Within r2SCAN+rVV10, Ba1 Ce1 Cs2 Se4 in P2/m is found to have an effective electron mass in the b direction of 7.4 mₑ.
O6 Pb1 Ru2 in P3̄1m was studied in r²SCAN, where its m_e* in the ab plane equals 2.3 mₑ and its conduction-band effective mass along c equals 0.60 mₑ.
Cu1 Hf1 In1 S2 Se1 in Cmcm was studied in r²SCAN, where its electron effective mass along the a axis equals 0.34 mₑ, its conduction-band effective mass along c equals 0.58 mₑ and its effective electron mass in the b direction equals 1.5 mₑ.
Within r2SCAN+rVV10, Br6 Cu2 Te1 in R3̄ is found to have a m_e* in the ab plane of 0.61 mₑ and a conduction-band effective mass along c of 7.0 mₑ.
Ba4 O12 Ru3 Y1 in Cm was studied in r²SCAN, where its effective electron mass in the b direction equals 3.1 mₑ and its effective mass of electrons in the [101] direction equals 24 mₑ.
Pm2 Rb3 Te6 Tm1 in C2/m was studied in r2SCAN+rVV10, where its electron effective mass along the a axis equals 0.43 mₑ, its effective electron mass in the b direction equals 0.43 mₑ and its m_e* (⊥ ab) equals 0.73 mₑ.
Within r²SCAN, C1 N2 O1 Sr2 in R3̄m is found to have a m_e* in the ab plane of 0.65 mₑ and a conduction-band effective mass along c of 1.6 mₑ.
Within r²SCAN, FeSb4 in C2221 is found to have an electron effective mass along the a axis of 0.93 mₑ, a conduction-band effective mass along c of 1.1 mₑ and an effective electron mass in the b direction of 1.3 mₑ.
Within r2SCAN+rVV10, La2 S2 Se1 in Immm is found to have an electron effective mass along the a axis of 0.45 mₑ, a conduction-band effective mass along c of 0.86 mₑ and an effective electron mass in the b direction of 2.2 mₑ.
Within r²SCAN, Bi1 Br1 Mn1 S2 in C2/m is found to have an effective electron mass in the b direction of 0.23 mₑ, an electron effective mass at 4° from c* of 0.74 mₑ and an electron effective mass along a direction 4° from [100] of 3.0 mₑ.
Within r2SCAN+rVV10, Br4 Cl2 Cs2 Pt1 in I4/mmm is found to have a m_e* in the ab plane of 0.50 mₑ and a conduction-band effective mass along c of 1.4 mₑ.
Within r2SCAN+rVV10, Br10 Ni1 Sm6 in P1̄ is found to have an effective electron mass along a direction 16° from [010] of 0.45 mₑ, an effective electron mass at 18° to the a* axis of 0.68 mₑ and an electron effective mass at 12° from c* of 2.2 mₑ.
copper(II) hexafluorotitanate (CuTiF₆) in C2/c was studied in r²SCAN, where its effective electron mass in the b direction equals 9.9 mₑ and its effective electron mass at 12° to the a* axis equals 28 mₑ.
Within r²SCAN, F5 H1 Hg2 in Cmcm is found to have an electron effective mass along the a axis of 0.43 mₑ, a conduction-band effective mass along c of 0.43 mₑ and an effective electron mass in the b direction of 0.57 mₑ.
Within r2SCAN+rVV10, C₁₁H₂₀N₂O₂ in Pc is found to have a conduction-band effective mass along c of 4.5 mₑ and an effective electron mass in the b direction of 6.4 mₑ.
Cs2 Ni1 Se4 Ta1 in C2/c was studied in r2SCAN+rVV10, where its effective electron mass in the b direction equals 10 mₑ and its electron effective mass along the a axis equals 16 mₑ.